harmonic transition-state theory on rev-vdW-DF2 predicts that the surface reaction Si₂H₆(ads) → SiH₃SiH₂(ads) + H(ads) on Co/Si-terminated CoSi(100) initially covered with 8.5 Cl adatoms per nm² (in-plane cell area 1.17 nm²) (remark: this method missed its lab check on clean surfaces' barriers; the surface itself rearranges; the layer rearranges into a higher form than its reference, and a lower one may exist) has a log10 of the backward rate constant in site⁻¹ s⁻¹ at 300 °C and unit coverages of 10.2. r²SCAN+rVV10 predicts that the ligand transfer F* + CH3COCl → Cl* + CH3COF, which hands Cl to a top Ga atom (originally bonded to 3 F and 2 O) on fluorinated β-Ga2O3(010), with 11.6 F per nm² (1.37 nm² cell) (remark: not checked against measurements; the ligand ends on another atom; the surface is metastable, as it has a lower form) has an energy change of reaction, separated reactants to products after desorption of -0.49 eV. DFT (PBEsol) gives randomly placed S atoms on Rh sites in Rh in Fm-3m (2.9 per 100 lattice sites) (remark: not fully relaxed) a Fermi-level DOS per atom of 1.2 states/(eV atom). HSE06 on r²SCAN geometries predicts that a Zn atom (bonded to 4 O at 1.88 to 2.04 Å) in amorphous In-Ga-Zn-O (In:Ga:Zn = 2:1:2) (quenched sample no. 5, free of defects) (remark: such values missed their lab check; a learned potential made the glass) has a C_Q(⁶⁷Zn) of 33.1 MHz. HSE06-D3//r²SCAN+rVV10 gives WF6 adsorbed on diamond(111), with one H on each top C atom (coverage 1.14 per nm², intact) (remark: not checked against measurements; the program warned about an electronic state; the gap nearly closes, so it's sensitive to the cell and method) an E_slab+ads − E_slab − E_ads,free of -0.32 eV. r2SCAN meta-GGA gives a Ga atom (bonded to 5 O; 3.70 Å from the defect) at an O vacancy (charge 0; the missing O was bonded to 3 In and 1 Ga; nearest metals In at 1.9 Å, In at 2.1 Å, In at 2.4 Å, Ga at 2.4 Å and Ga at 3.7 Å) in amorphous In-Ga-Zn-O (In:Ga:Zn = 3:2:1) (remark: such values missed their lab check; a learned potential made the glass; it may ionize in a larger cell) a C_Q (e²qQ/h) of ⁷¹Ga of -22.6 MHz and a η (EFG) of 0.37. DFT-LDA predicts that the antipolar Pbca phase of HfO₂ with Ca and Mo substituted on 3.12% and 3.12% of the cation sites, respectively (zero external stress, random alloy modelled by one Hf₃₀CaMoO₆₄ SQS) (remark: not checked against measurements) has a pseudocubic lattice parameter, shortest axis of 4.952 Å, an intermediate axis length of the pseudocubic unit cell of 5.006 Å and a longest pseudocubic lattice parameter of 5.177 Å. LAK on r²SCAN geometries predicts that a Ga atom (neighbours O at 1.82, 1.85 and 1.94 Å; H at 1.63 Å; nearest metal Ga at 2.92 Å; 1.63 Å from the defect) at an O vacancy holding two H (charge 0; as two H on metals; the missing O was bonded to 2 Ga and 1 Zn; nearest metals Ga at 1.8 Å, Zn at 2.0 Å, Zn at 3.0 Å, Zn at 3.1 Å and Ga at 3.2 Å) in amorphous Ga-Zn oxide (Ga:Zn = 1:1) (remark: such values missed their lab check; a learned potential made the glass; includes a lasting rearrangement of the glass) has a C_Q (e²qQ/h) of ⁷¹Ga of 14.9 MHz and a η (EFG) of 0.45. r2SCAN meta-GGA predicts that vacancy-assisted K migration in TiRu in Pm-3m (occupying the Ti lattice site, associated with a missing Ti atom) (remark: not checked against measurements; an upper bound; activation energies built on it missed their lab check) has a 3D migration barrier of 2.74 eV and a highest transition-state energy among the impurity hops, referenced to the ground-state impurity–vacancy complex of 0.66 eV. DLPNO-CCSD(T)/CBS//B3LYP-D4 plus ωB97M-V/SMD solvation predicts that the oxidation of Si(OH)F₂-CH₂SiH₃ at its Si-C bond by HO₂⁻ ion in water (cluster model of SiC or SiCO) (multistep oxidation in 1 M etchant with 3 extra explicit solvent waters) (remark: this method missed its lab check) has a relative Gibbs energy of the pre-reactive complex (25 °C, separated reactants as zero) of -24.1 kJ mol⁻¹, a Gibbs energy of activation Δ‡G for TS1 measured from the isolated reactants (formation of the Si-O bond, 25 °C) of 15.0 kJ mol⁻¹, a G_rel of the intermediate (adduct, 25 °C, separated reactants as reference) of -17.7 kJ mol⁻¹, a Gibbs energy of the second transition state relative to the separated reactants (C-O forms, Si-C breaks and O-O breaks, 25 °C) of 67.6 kJ/mol and a relative Gibbs energy of the post-reaction complex (25 °C, separated reactants as zero) of -352.8 kJ mol⁻¹. harmonic transition-state theory on RPBE//rev-vdW-DF2 gives the reaction Ti(C6H6)2* → Ti(C6H6)* + C6H6* on Si-terminated C54-TiSi2(111) precovered with 5.5 I per nm² (1.82 nm² cell) (remark: DFT didn't follow the whole path; may be too fast, as any rise to the separated fragments isn't counted) a common logarithm of the reaction probability per surface collision from the gas phase at 300 °C, layer blocking not included of -9.4. DFT (PBEsol) predicts that anatase-type TiO₂ with 4 substitutional V and 1 vacancy, all on the Ti sublattice, per 12-formula-unit cell (minimum-energy configuration among those examined, symmetry P1, at zero applied stress, ideal anatase axes ordered a ≤ b) (remark: not checked against measurements; includes local shifts around the defects) has an average Ti polar off-centering along a of 0.009 Å, an average b-axis polar displacement of titanium atoms of 0.007 Å and an average c-axis polar displacement of titanium atoms of 0.012 Å.